DFT results

| Crystal | Symmetry | Case | Method | Result |
|---|---|---|---|---|
| Ti5CN3 | R-3m, no. 166 | - | r²SCAN | compression modulus 253 GPa |
| lutetium actinium aluminum oxide (LuAc2AlO6) | R-3, no. 148 | F substituting for O (F(O)) | the study of a defect in HSE06 (on r²SCAN's structures) | dopant donor ionisation energy from the conduction-band edge calculated with HSE06 0.45 eV; distance of the deepest charge transition level from the closer band edge, calculated with HSE06 0.45 eV |
| YCu7O12 | Im-3 | - | r²SCAN | compression modulus 210 GPa |
| Sc2Hf3P6 | C2/m | interstitial He | r²SCAN | change in total magnetization of the cell upon insertion of one He atom 0.00 μ_B |
| francium mercury oxide (Fr2HgO2) | I4/mmm, no. 139 | - | HSE | computed band-gap energy 3.1 eV |
| TaMnGa2Al4 intermetallic | P4/mmm, no. 123 | - | r²SCAN | enthalpy of formation -0.2 eV atom⁻¹ |
| 6H-perovskite Ba3CaIr2O9 | P6_3/mmc, no. 194 | neutral vacant O site (Va(O)) | r²SCAN | change in total cell magnetization due to one vacancy 3.05 μ_B |
| Sc5Hf6N12 | Cmcm | - | r²SCAN | G-modulus 141 GPa; Young's modulus 352 GPa |